When VFeC [No. 156] (uniaxial strain ∥ [0001]: +0.8%) is calculated with DFT-r2SCAN, the N(E) within ~0.2 eV of EF is 0.695 states/eV per atom, the ⟨vF⟩ is 2.701 10⁵ m/s, the spin polarization near the Fermi level is 26.31 % and the highest spin moment of any atom is 1.869 Bohr magnetons. When Sr2VSnS6 [No. 164] is calculated with DFT-PBEsol, the N(E) within ~0.2 eV of EF is 0.353 states/eV per atom, the spin polarization near the Fermi level is 94.06 % and the highest spin moment of any atom is 1.042 Bohr magnetons. We ran DFT (LDA) on Ga4Sb3As [No. 215] (uniaxial strain ∥ [001]: +1%) and found that its N(E) within ~0.2 eV of EF is 0.022 states/eV per atom, its strain energy per atom is 0.543 meV per atom and its tension-positive uniaxial stress is 0.670 GPa. When TaNbS5 [No. 107] is calculated with DFT-r2SCAN, the N(E) within ~0.2 eV of EF is 0.411 states/eV per atom. When Cs2AgInBr6 [P4/mmm] (on the lattice of Cs2AgBiBr6) is calculated with DFT-PBEsol, the N(E) within ~0.2 eV of EF is 0.119 states/eV per atom. We ran DFT-PBEsol on CoPd [P4/mmm] (+2% biaxial strain in the (001) plane, other dimensions held) and found that its N(E) within ~0.2 eV of EF is 1.350 states/eV per atom, its ⟨vF⟩ is 3.035 10⁵ m/s, its spin polarization near the Fermi level is -79.03 %, its highest spin moment of any atom is 1.934 Bohr magnetons, its strain energy per atom is 14.14 meV per atom and its average of the two in-plane principal stresses (tension taken as positive) is 8.420 GPa. As measured, unstrained CoPd (phase not stated) has an ordered moment of 2 μB (for Co, neutron diffraction). We ran DFT-PBEsol on PbSiGe2 [No. 115] (under biaxial strain of -1% in the (001) plane) and found that its N(E) within ~0.2 eV of EF is 0.099 states/eV per atom, its strain energy per atom is 1.590 meV per atom and its average of the two in-plane principal stresses (tension taken as positive) is -0.943 GPa. When TaAs [No. 189] is calculated with DFT-PBE, the N(E) within ~0.2 eV of EF is 0.384 states/eV per atom, the directionally averaged bare plasma frequency is 2.510 eV, the intraband plasma frequency ωp (E ∥ ab) is 2.571 eV, the Drude plasma frequency for light polarized along c is 2.385 eV, the bulk resistivity × MFP, directional mean is 26.70 10⁻¹⁶ Ω m² and the ab-plane ρ × λ is 25.51 10⁻¹⁶ Ω m². We ran DFT (LDA) on In4C2Ge [R3m] and found that its N(E) within ~0.2 eV of EF is 0.320 states/eV per atom. When ZnGeSb2 [No. 160] is calculated with DFT-PBEsol, the N(E) within ~0.2 eV of EF is 0.227 states/eV per atom and the ⟨vF⟩ is 4.993 10⁵ m/s. When Pt3Cd3Sn2 [Pm] is calculated with DFT-PBEsol, the N(E) within ~0.2 eV of EF is 0.324 states/eV per atom. We ran DFT-PBEsol on PdCo2MnNi4 [No. 115] and found that its N(E) within ~0.2 eV of EF is 1.364 states/eV per atom, its spin polarization near the Fermi level is -39.30 % and its highest spin moment of any atom is 2.943 Bohr magnetons.